SrPtCuGa2 (Cmme) by BEEF-vdW → density of states within about 0.4 eV of the Fermi level 0.464 states/eV per atom
D019 Ti3In, substitutional manganese impurity at the titanium site, 1/18 substitution by DFT (LDA) → density of states within about 0.4 eV of the Fermi level 1.386 states/eV per atom, spin polarisation near the Fermi level 1.48 %, net spin moment of the cell 1.968 μB, largest spin moment on one atom 2.676 μB
Ni3CuAl2 (Cmmm), neutral nickel-site vacancy (next to 6 Al, 2 Cu and 4 Ni), 36-atom supercell by DFT-PBEsol → density of states within about 0.4 eV of the Fermi level 0.470 states/eV per atom
ZrCuGe (Pnma) by vdW-DF2 → density of states within about 0.4 eV of the Fermi level 0.445 states/eV per atom
TaNb14Rh (P4/mmm), neutral tantalum-on-niobium antisite defect (site 4 of 5), 32-atom supercell by r2SCAN+SOC → density of states within about 0.4 eV of the Fermi level 1.113 states/eV per atom
Nb3Si2 (P4/mbm), Fe substituting for Nb (4-fold site), 16.7% Fe by PBEsol+SOC → density of states within about 0.4 eV of the Fermi level 0.638 states/eV per atom, net spin moment of the cell 1.92 μB, largest spin moment on one atom 1.976 μB, largest orbital moment on one atom, in size 0.088 μB
TaNb4Ti2C7 (R-3m) by r2SCAN+rVV10+SOC → density of states within about 0.4 eV of the Fermi level 0.305 states/eV per atom
MoN (P31c), Cu substituting for Mo (site 1 of 2), 1 in 16 by DFT-HSE06 → density of states within about 0.4 eV of the Fermi level 0.281 states/eV per atom
Sr3Pt7Au2 (C2/m) by DFT-HSE06 → density of states within about 0.4 eV of the Fermi level 0.407 states/eV per atom
FeCoNiAl (F-43m), substitutional iridium impurity at the cobalt site, 1/8 substitution by DFT-PBEsol → density of states within about 0.4 eV of the Fermi level 0.962 states/eV per atom, spin polarisation near the Fermi level -57.07 %, net spin moment of the cell 33.77 μB, largest spin moment on one atom 2.741 μB
TaNi2Al5 (I4/mmm), substitutional tungsten impurity at the tantalum site, 1/5 substitution by optB88-vdW → density of states within about 0.4 eV of the Fermi level 0.350 states/eV per atom
Nb4O5 (P42/nmc), F substituting for O (site 1 of 2), 1 in 20 by HSE12 → density of states within about 0.4 eV of the Fermi level 0.115 states/eV per atom
Ag12Ga3Sn (P4/mmm), neutral silver-on-gallium antisite defect (site 1 of 2), 32-atom supercell by DFT-HSE06 (remark: doubtful) → density of states within about 0.4 eV of the Fermi level 0.287 states/eV per atom
PdNiCuGa (I-4m2) by DFT-r2SCAN → density of states within about 0.4 eV of the Fermi level 0.325 states/eV per atom
MgHfZr3N5 (Cm) by DFT-PBEsol → density of states within about 0.4 eV of the Fermi level 0.218 states/eV per atom, energy of mixing from MgHf4N5 and MgZr4N5 in the I4/m structure -1.095 meV/atom
Ti6CO2 (P-31m), substitutional nitrogen impurity at the oxygen site, 1/6 substitution by LAK → density of states within about 0.4 eV of the Fermi level 0.731 states/eV per atom
Ti4Zr2C5 (R-3m) by DFT-HSE06 → density of states within about 0.4 eV of the Fermi level 0.381 states/eV per atom
fluorite-type platinum dialuminide (Fm-3m), substitutional palladium impurity at the aluminum site, 1/16 substitution by r2SCAN+rVV10 → density of states within about 0.4 eV of the Fermi level 0.381 states/eV per atom
Ba2Au3AgGa4 (C222), substitutional lanthanum impurity at the barium site, 1/6 substitution by WC → density of states within about 0.4 eV of the Fermi level 0.527 states/eV per atom
RaAs3 (C2/m), substitutional potassium impurity at the radium site, 1/8 substitution by DFT-PBEsol → density of states within about 0.4 eV of the Fermi level 0.139 states/eV per atom
Ti2VPt (Ama2) by DFT-r2SCAN → density of states within about 0.4 eV of the Fermi level 0.881 states/eV per atom, shear modulus (Hill average) 90.92 GPa, Young's modulus (Hill average) 235.3 GPa, energy of mixing from Ti3Pt and V3Pt in the Pm-3n structure -15.59 meV/atom, Poisson's ratio (Hill average) 0.294, longitudinal speed of sound in a polycrystal 5.746 km/s
MgCu2O3 (Pmmn), substitutional sodium impurity at the magnesium site, 1/8 substitution by DFT-r2SCAN (remark: doubtful: the cells may be in different spin or electronic states, so their differences needn't come from the stated change) → density of states within about 0.4 eV of the Fermi level 0.309 states/eV per atom
CaY2Au2ZnIn3 (Imm2) by DFT-PBEsol → density of states within about 0.4 eV of the Fermi level 0.420 states/eV per atom, highest zone-centre vibration of the computed cell 197.9 cm⁻¹
CaPd6In6 (C2/m), neutral palladium-on-indium antisite defect (14-fold site), 26-atom supercell by r2SCAN+SOC → density of states within about 0.4 eV of the Fermi level 0.442 states/eV per atom